Simulation summary

PbPt2O4 (P-1) / r2SCAN / elastic constant C24: 9.9 GPa / elastic constant C25: 2.9 GPa / elastic constant C26: -0.6 GPa / elastic constant C34: 32.4 GPa / elastic constant C35: -3.5 GPa / elastic constant C36: 0.1 GPa
SrCu9Ge4 (strontium copper germanide) (I4/mcm, No. 140) / r2SCAN / elastic constant C11: 191 GPa / elastic constant C12: 102 GPa / elastic constant C13: 67.1 GPa / elastic constant C33: 216 GPa / elastic constant C44: 57.7 GPa / elastic constant C66: 65.8 GPa
V2P4S13 (P-1, No. 2) / r2SCAN+rVV10 / elastic constant C11: 32.8 GPa / elastic constant C12: 9.2 GPa / elastic constant C13: 14.8 GPa / elastic constant C22: 58.8 GPa / elastic constant C23: 9.9 GPa / elastic constant C33: 26.2 GPa
V2O3 (vanadium sesquioxide) (Iba2, No. 45) / r2SCAN+U / elastic constant C11: 316 GPa / elastic constant C12: 160 GPa / elastic constant C13: 164 GPa / elastic constant C22: 328 GPa / elastic constant C23: 159 GPa / elastic constant C33: 306 GPa
NbNiSi (niobium nickel silicide) (Pnma, No. 62) / r2SCAN / elastic constant C11: 371 GPa / elastic constant C12: 164 GPa / elastic constant C13: 123 GPa / elastic constant C22: 329 GPa / elastic constant C23: 179 GPa / elastic constant C33: 362 GPa
Rb2AuO2 (rubidium gold oxide) (I4/mmm, No. 139) / r2SCAN+rVV10 / elastic constant C11: 40.5 GPa / elastic constant C12: 25.2 GPa / elastic constant C13: 21.1 GPa / elastic constant C33: 82.6 GPa / elastic constant C44: 9.7 GPa / elastic constant C66: 21.8 GPa
MnNb4O12 (manganese niobium oxide) (P1, No. 1) / r2SCAN+U / elastic constant C11: 165 GPa / elastic constant C12: 63.5 GPa / elastic constant C13: 25.9 GPa / elastic constant C22: 194 GPa / elastic constant C23: 52.5 GPa / elastic constant C33: 187 GPa
CaCo3V4O12 (calcium cobalt vanadium oxide) (P1, No. 1) / r2SCAN+U / elastic constant C24: 3.9 GPa / elastic constant C25: -1.0 GPa / elastic constant C26: 10.0 GPa / elastic constant C34: -4.4 GPa / elastic constant C35: 12.7 GPa / elastic constant C36: -12.2 GPa
Ba2Fe2Si2C (C2/m, No. 12) / r2SCAN / elastic constant C46: 4.0 GPa
SrCdAs2O7 (P-1) / r2SCAN / elastic constant C44: 31.0 GPa / elastic constant C55: 39.5 GPa / elastic constant C66: 27.3 GPa / elastic constant C14: -3.2 GPa / elastic constant C15: -4.1 GPa / elastic constant C16: -0.2 GPa
TlPrP2S7 (P21/c) / r2SCAN+rVV10 / elastic constant C46: 2.1 GPa
C22H44N2O4 (P-1) / r2SCAN+rVV10 / elastic constant C11: 30.2 GPa / elastic constant C12: 7.4 GPa / elastic constant C13: 5.2 GPa / elastic constant C22: 29.9 GPa / elastic constant C23: 22.5 GPa / elastic constant C33: 26.6 GPa
Ti3CSbN (P-3m1, No. 164) / r2SCAN / elastic constant C11: 277 GPa / elastic constant C12: 140 GPa / elastic constant C13: 118 GPa / elastic constant C33: 273 GPa / elastic constant C44: 95.1 GPa / elastic constant C14: 0.4 GPa
Ti3V3Pt2 (Pmm2) / r2SCAN / elastic constant C44: 85.5 GPa / elastic constant C55: 92.0 GPa / elastic constant C66: 90.4 GPa
Ba3SrSb2O9 (P-1, No. 2) / r2SCAN / elastic constant C11: 141 GPa / elastic constant C12: 60.7 GPa / elastic constant C13: 69.7 GPa / elastic constant C22: 146 GPa / elastic constant C23: 70.1 GPa / elastic constant C33: 164 GPa
La5AsP4 (Immm, No. 71) / r2SCAN+rVV10 / elastic constant C44: 35.6 GPa / elastic constant C55: 73.2 GPa / elastic constant C66: 35.7 GPa
intermetallic La2Co2Cu (Immm, No. 71) / r2SCAN / elastic constant C11: 125 GPa / elastic constant C12: 48.5 GPa / elastic constant C13: 55.4 GPa / elastic constant C22: 137 GPa / elastic constant C23: 48.4 GPa / elastic constant C33: 91.2 GPa
VNi9Sb2 (vanadium nickel antimonide) (P4/mmm, No. 123) / r2SCAN / elastic constant C11: 293 GPa / elastic constant C12: 147 GPa / elastic constant C13: 155 GPa / elastic constant C33: 272 GPa / elastic constant C44: 88.3 GPa / elastic constant C66: 106 GPa
intermetallic BaMg3Zn (P21/m, No. 11) / r2SCAN (remark: elastically unstable) / elastic constant C11: 42.3 GPa / elastic constant C12: 15.7 GPa / elastic constant C13: 17.8 GPa / elastic constant C22: 43.8 GPa / elastic constant C23: 27.5 GPa / elastic constant C33: 47.9 GPa
Ni3Cu2Zn2 (C2/m) / r2SCAN / elastic constant C44: 90.3 GPa / elastic constant C55: 53.6 GPa / elastic constant C66: 98.3 GPa / elastic constant C15: -41.8 GPa / elastic constant C25: 2.8 GPa / elastic constant C35: 34.9 GPa
intermetallic MnCoGa (I4mm, No. 107) / r2SCAN / elastic constant C11: 210 GPa / elastic constant C12: 136 GPa / elastic constant C13: 130 GPa / elastic constant C33: 198 GPa / elastic constant C44: 107 GPa / elastic constant C66: 118 GPa
intermetallic BaMg4Ag4 (I4/m, No. 87) / r2SCAN / elastic constant C11: 55.3 GPa / elastic constant C12: 42.4 GPa / elastic constant C13: 24.5 GPa / elastic constant C33: 99.4 GPa / elastic constant C44: 11.1 GPa / elastic constant C66: 18.8 GPa
intermetallic HfZr2Pt (P4/mmm, No. 123) / r2SCAN / elastic constant C11: 216 GPa / elastic constant C12: 91.0 GPa / elastic constant C13: 108 GPa / elastic constant C33: 146 GPa / elastic constant C44: 74.3 GPa / elastic constant C66: 55.1 GPa
WNiIr (Imm2) / r2SCAN / elastic constant C44: 193 GPa / elastic constant C55: 83.7 GPa / elastic constant C66: 199 GPa